Computed values

Within DFT (PBEsol), HfIrGa in P-62m is found to have a calculated band gap of 0.0 eV.
Within HSE06 hybrid DFT, VFe15P64 in C2 is found to have a calculated band gap of 1.6 eV.
Within HSE06 hybrid DFT, MgP2 in P4_32_12 is found to have a calculated band gap of 2.1 eV.
Cs2PbNb6Cl18 in R-3 was studied in HSE06 hybrid DFT, where its calculated band gap equals 1.6 eV.